Computed values

Compound; Space group; Method; Result; experimental value
La4BiTeSe2; P2/m, no. 10; r2SCAN+rVV10; "C_abs/V of a small sphere in water (400–700 nm) 15 μm²/μm³; C_abs/V of a small sphere in water (700–1350 nm) 18 μm²/μm³"; -
Zr4MnNiAs2; Pm; r²SCAN; magnetic moment per atom 0.00 μB/atom; -
SrCdAsF; P4/nmm, no. 129; r2SCAN + spin-orbit coupling; "valence-band spin-splitting energy 0.00 meV; valence-band spin-splitting coefficient α 0.00 eV Å; energy separation of the spin-split conduction bands 0.00 meV; spin-splitting parameter α of the conduction band 0.00 eV Å"; -
BaAmO3; C2/c; HSE; theoretical band gap 2.50 eV; -
stannic sulfide; I-42d, no. 122; r2SCAN+rVV10; "G 11.1 GPa; Young modulus 28.0 GPa; Poisson's ratio 0.26; ρ_calc 3.74 g/cm³; bulk modulus of elasticity 15.3 GPa; elastic anisotropy index Aᵁ 4.5"; "SnS2 (P-3m1): bulk modulus 27.9 GPa; SnS2 (berndtite, P-3m1): density 4.5 g/cm³ (synthetic)"
Mn2GaS4; Fd-3m, no. 227; r²SCAN; bulk modulus 84 GPa; -
Fr6I5Cl; C2/m, no. 12; r2SCAN+rVV10; "nearest-neighbour bond length d(Fr–Cl) 3.62 Å; nearest-neighbour bond length d(Fr–I) 3.85 Å"; -
IrPtBi6; C2/m, no. 12; r2SCAN+rVV10; "avg. Bader charge (Ir) -0.82 e; avg. Bader charge (Pt) -0.84 e; avg. Bader charge (Bi) 0.28 e"; -